Task: estimate the HSE06+D3 result for kesterite Cu2GeSe4Zn.
Answer: net magnetization 0.00 Bohr magnetons per atom

Task: estimate the HSE06+D3 result for Pb23MgO24 [Amm2].
Answer: net magnetization 0.00 Bohr magnetons per atom

Q: What does r²SCAN give for K2O4Te [Cmce]?
A: The net magnetization is 0.00 Bohr magnetons per atom.

Q: What does r²SCAN give for Ti3PdO [I4/mcm] (remark: the magnetic order is undecided)?
A: The net magnetization is 0.27 Bohr magnetons per atom.

Task: estimate the r2SCAN+rVV10 result for AgBO4Zn2 [Pmn2_1].
Answer: net magnetization 0.00 Bohr magnetons per atom

Task: estimate the r²SCAN result for Li3Pt [Fm-3m].
Answer: net magnetization 0.00 Bohr magnetons per atom

Task: estimate the r²SCAN result for kusachiite (Bi2CuO4).
Answer: net magnetization 0.00 Bohr magnetons per atom

Task: estimate the r²SCAN result for Ge2Si2Ti5 [Cmce] (remark: the magnetic order is undecided).
Answer: net magnetization 0.10 Bohr magnetons per atom

Task: estimate the r²SCAN result for Na2O7Se2 [P-1].
Answer: net magnetization 0.00 Bohr magnetons per atom

Q: What does r²SCAN give for Mg31ReC48 [Cm] (remark: the magnetic order is undecided)?
A: The net magnetization is 0.01 Bohr magnetons per atom.

Task: estimate the HSE result for AgCuGaInTe4 [I-4].
Answer: net magnetization 0.00 Bohr magnetons per atom

Q: What does r2SCAN+rVV10 give for Nb2Pd [Fmmm]?
A: The net magnetization is 0.00 Bohr magnetons per atom.